{"compound": "La2IrCuSb4", "space_group": "P-4m2", "method": "DFT-PBEsol", "density ρ [g/cc]": 8.678, "mean nearest-neighbor separation [angstrom]": 2.924, "length of lattice vector a [angstrom]": 4.440, "cell parameter along the c axis [angstrom]": 9.908, "average distance from the Ir site to its 4 nearest neighbors [angstrom]": 2.639}
{"compound": "Co2IrPd2Si5", "space_group": "P4mm", "method": "DFT-PBEsol", "density ρ [g/cc]": 8.938, "mean nearest-neighbor separation [angstrom]": 2.470, "length of lattice vector a [angstrom]": 2.847, "cell parameter along the c axis [angstrom]": 15.21, "average distance from the Ir site to its 13 nearest neighbors [angstrom]": 2.681}
{"compound": "BaYbPCl", "space_group": "R3m", "method": "DFT-PBE", "density ρ [g/cc]": 5.161, "mean nearest-neighbor separation [angstrom]": 3.000, "length of lattice vector a [angstrom]": 4.400, "cell parameter along the c axis [angstrom]": 21.69, "average distance from the Cl site to its 6 nearest neighbors [angstrom]": 3.260}
{"compound": "PbZnSe2", "space_group": "P6_3mc", "method": "DFT-PBEsol", "density ρ [g/cc]": 6.155, "mean nearest-neighbor separation [angstrom]": 2.560, "length of lattice vector a [angstrom]": 4.054, "cell parameter along the c axis [angstrom]": 16.32, "average distance from the Pb site to its 4 nearest neighbors [angstrom]": 2.954}
{"compound": "Pb2SSe", "space_group": "P4/mmm", "method": "DFT (LDA)", "density ρ [g/cc]": 8.259, "mean nearest-neighbor separation [angstrom]": 2.978, "length of lattice vector a [angstrom]": 4.211, "cell parameter along the c axis [angstrom]": 5.957, "average distance from the Pb site to its 6 nearest neighbors [angstrom]": 2.978}
{"compound": "CdHgCo4O8", "space_group": "F-43m", "method": "DFT-PBE", "density ρ [g/cc]": 7.366, "mean nearest-neighbor separation [angstrom]": 1.977, "length of lattice vector a [angstrom]": 8.482, "average distance from the Hg site to its 4 nearest neighbors [angstrom]": 2.184}
{"compound": "MoRh3", "space_group": "Pm-3m", "method": "DFT-PBEsol", "density ρ [g/cc]": 12.15, "mean nearest-neighbor separation [angstrom]": 2.694, "length of lattice vector a [angstrom]": 3.810, "average distance from the Mo site to its 12 nearest neighbors [angstrom]": 2.694}
{"compound": "tetragonal CoFe", "system": "at 7.5 GPa", "method": "DFT-PBE", "density ρ [g/cc]": 8.623, "mean nearest-neighbor separation [angstrom]": 2.430, "shortest distance between cobalt and a neighbouring atom [angstrom]": 2.430, "experiment": "CoFe (wairauite, Pm-3m) at ambient pressure: density = 8.23 g/cm³ (calculated from X-ray cell)"}
{"compound": "gallium selenide", "space_group": "C2/m", "method": "r2SCAN+D3(BJ)", "density ρ [g/cc]": 4.914, "mean nearest-neighbor separation [angstrom]": 2.451, "length of lattice vector a [angstrom]": 10.10, "unit-cell edge length b [angstrom]": 3.776, "cell parameter along the c axis [angstrom]": 5.484, "β (conventional cell) [°]": 105.9, "experiment": "GaSe (hexagonal): density = 5.03 g/cm³ (300 K)"}
{"compound": "PbCaNb2O6", "space_group": "P4/mmm", "method": "DFT-PBEsol", "density ρ [g/cc]": 6.815, "mean nearest-neighbor separation [angstrom]": 2.158, "length of lattice vector a [angstrom]": 4.009, "cell parameter along the c axis [angstrom]": 8.022, "average distance from the Pb site to its 12 nearest neighbors [angstrom]": 2.875}
{"compound": "Zr2NbC3", "space_group": "Immm", "method": "DFT-PBE", "density ρ [g/cc]": 6.954, "mean nearest-neighbor separation [angstrom]": 2.295, "length of lattice vector a [angstrom]": 3.271, "unit-cell edge length b [angstrom]": 4.627, "cell parameter along the c axis [angstrom]": 9.825, "average distance from the Zr site to its 6 nearest neighbors [angstrom]": 2.328}
{"compound": "CdBe3S2Te2", "space_group": "Cmm2", "method": "DFT-r2SCAN", "density ρ [g/cc]": 4.524, "mean nearest-neighbor separation [angstrom]": 2.301, "length of lattice vector a [angstrom]": 7.764, "unit-cell edge length b [angstrom]": 7.901, "cell parameter along the c axis [angstrom]": 5.491, "average distance from the Be site to its 4 nearest neighbors [angstrom]": 2.336}
{"compound": "Al4P2AsSb", "space_group": "R3m", "method": "DFT-PBE", "density ρ [g/cc]": 3.215, "mean nearest-neighbor separation [angstrom]": 2.439, "length of lattice vector a [angstrom]": 4.055, "cell parameter along the c axis [angstrom]": 39.89, "average distance from the Al site to its 4 nearest neighbors [angstrom]": 2.490}
{"compound": "LaTiNO2", "space_group": "Pmma", "method": "DFT-r2SCAN", "density ρ [g/cc]": 6.279, "mean nearest-neighbor separation [angstrom]": 2.082, "length of lattice vector a [angstrom]": 5.621, "unit-cell edge length b [angstrom]": 3.854, "cell parameter along the c axis [angstrom]": 5.682, "average distance from the Ti site to its 6 nearest neighbors [angstrom]": 1.983}
{"compound": "Pb2NiWO6", "space_group": "Fm-3m", "system": "+1% uniaxial strain along [001]", "method": "DFT-r2SCAN", "density ρ [g/cc]": 9.931, "mean nearest-neighbor separation [angstrom]": 2.113, "smallest first-neighbour distance of lead [angstrom]": 2.801, "maximum first-shell Pb–neighbour separation r_max [angstrom]": 2.820, "average transverse strain [%]": -0.326}
{"compound": "In6GaSb7", "space_group": "R3m", "method": "DFT-PBEsol", "density ρ [g/cc]": 5.655, "mean nearest-neighbor separation [angstrom]": 2.784, "length of lattice vector a [angstrom]": 4.572, "cell parameter along the c axis [angstrom]": 78.39, "average distance from the Sb site to its 4 nearest neighbors [angstrom]": 2.800}
{"compound": "TaTi3", "space_group": "Fm-3m", "method": "DFT-PBE", "density ρ [g/cc]": 7.750, "mean nearest-neighbor separation [angstrom]": 2.827, "length of lattice vector a [angstrom]": 6.528, "average distance from the Ti site to its 8 nearest neighbors [angstrom]": 2.827}
{"compound": "CsRbLu2Se4", "space_group": "P-1", "system": "P-1 order", "method": "DFT-PBE", "density ρ [g/cc]": 5.933, "mean nearest-neighbor separation [angstrom]": 3.010, "length of lattice vector a [angstrom]": 8.361, "unit-cell edge length b [angstrom]": 8.529, "cell parameter along the c axis [angstrom]": 11.06}
{"compound": "Sc2HfNbAg4", "space_group": "Pmm2", "method": "DFT-PBEsol", "density ρ [g/cc]": 8.998, "mean nearest-neighbor separation [angstrom]": 2.877, "length of lattice vector a [angstrom]": 2.993, "unit-cell edge length b [angstrom]": 4.791, "cell parameter along the c axis [angstrom]": 10.20, "average distance from the Hf site to its 12 nearest neighbors [angstrom]": 2.986}
{"compound": "NbSTe", "space_group": "F-43m", "method": "DFT-PBEsol", "density ρ [g/cc]": 5.857, "mean nearest-neighbor separation [angstrom]": 2.571, "length of lattice vector a [angstrom]": 10.46, "average distance from the Nb site to its 3 nearest neighbors [angstrom]": 2.414}
{"compound": "Zr4WSi5", "space_group": "R-3m", "method": "DFT-r2SCAN", "density ρ [g/cc]": 6.089, "mean nearest-neighbor separation [angstrom]": 2.642, "length of lattice vector a [angstrom]": 3.771, "cell parameter along the c axis [angstrom]": 45.78, "average distance from the Zr site to its 6 nearest neighbors [angstrom]": 2.698}
{"compound": "Tl3B2Ta2NbO12", "space_group": "Amm2", "method": "DFT-r2SCAN", "density ρ [g/cc]": 7.908, "mean nearest-neighbor separation [angstrom]": 1.852, "length of lattice vector a [angstrom]": 3.938, "unit-cell edge length b [angstrom]": 15.39, "cell parameter along the c axis [angstrom]": 8.882, "average distance from the Tl site to its 17 nearest neighbors [angstrom]": 3.106}
{"compound": "Bi2ScAlO6", "space_group": "R3", "method": "DFT-PBEsol", "density ρ [g/cc]": 7.947, "mean nearest-neighbor separation [angstrom]": 2.018, "length of lattice vector a [angstrom]": 5.542, "cell parameter along the c axis [angstrom]": 13.81, "average distance from the Sc site to its 6 nearest neighbors [angstrom]": 2.099}
{"compound": "InPN2", "space_group": "P3m1", "method": "DFT-PBE", "density ρ [g/cc]": 5.161, "mean nearest-neighbor separation [angstrom]": 1.932, "length of lattice vector a [angstrom]": 3.593, "cell parameter along the c axis [angstrom]": 5.003, "mean first-shell distance at the P site [angstrom]": 1.715}
{"compound": "Zr2Ta3N5", "space_group": "R-3m", "method": "DFT-PBE", "density ρ [g/cc]": 11.69, "mean nearest-neighbor separation [angstrom]": 2.223, "length of lattice vector a [angstrom]": 3.178, "cell parameter along the c axis [angstrom]": 38.75, "average distance from the Ta site to its 6 nearest neighbors [angstrom]": 2.214}
{"compound": "Nb4Te3", "space_group": "R-3m", "method": "DFT-PBEsol", "density ρ [g/cc]": 8.744, "mean nearest-neighbor separation [angstrom]": 2.784, "length of lattice vector a [angstrom]": 3.362, "cell parameter along the c axis [angstrom]": 43.92, "mean first-shell distance at the Nb site [angstrom]": 2.791}
{"compound": "NiFe", "space_group": "Pm-3m", "method": "DFT-PBEsol", "density ρ [g/cc]": 8.623, "mean nearest-neighbor separation [angstrom]": 2.429, "length of lattice vector a [angstrom]": 2.804, "average distance from the Fe site to its 8 nearest neighbors [angstrom]": 2.429, "experiment": "NiFe (tetrataenite, P4/mmm): density = 8.275 g/cm³ (calculated from cell)"}
{"compound": "K2ClI", "space_group": "R-3m", "method": "DFT-PBE", "density ρ [g/cc]": 2.560, "mean nearest-neighbor separation [angstrom]": 3.332, "length of lattice vector a [angstrom]": 4.777, "cell parameter along the c axis [angstrom]": 23.69, "average distance from the K site to its 6 nearest neighbors [angstrom]": 3.396}
{"compound": "Ni3Pd", "space_group": "C2/m", "method": "DFT-PBEsol", "density ρ [g/cc]": 10.18, "mean nearest-neighbor separation [angstrom]": 2.473, "length of lattice vector a [angstrom]": 8.785, "unit-cell edge length b [angstrom]": 5.078, "cell parameter along the c axis [angstrom]": 4.378, "β (conventional cell) [°]": 109.3}
{"compound": "PbGeO2", "space_group": "Cmc2_1", "method": "DFT-PBE", "density ρ [g/cc]": 7.414, "mean nearest-neighbor separation [angstrom]": 1.990, "length of lattice vector a [angstrom]": 4.956, "unit-cell edge length b [angstrom]": 5.132, "cell parameter along the c axis [angstrom]": 10.98, "average distance from the Pb site to its 5 nearest neighbors [angstrom]": 2.559}
{"compound": "In3GaSb4", "space_group": "Pmm2", "method": "DFT-PBEsol", "density ρ [g/cc]": 5.654, "mean nearest-neighbor separation [angstrom]": 2.740, "length of lattice vector a [angstrom]": 4.539, "unit-cell edge length b [angstrom]": 9.100, "cell parameter along the c axis [angstrom]": 6.409, "average distance from the Sb site to its 4 nearest neighbors [angstrom]": 2.782}
{"compound": "LaPtSn", "space_group": "F-43m", "method": "DFT-r2SCAN", "density ρ [g/cc]": 9.295, "mean nearest-neighbor separation [angstrom]": 2.973, "length of lattice vector a [angstrom]": 6.865, "average distance from the La site to its 4 nearest neighbors [angstrom]": 2.973}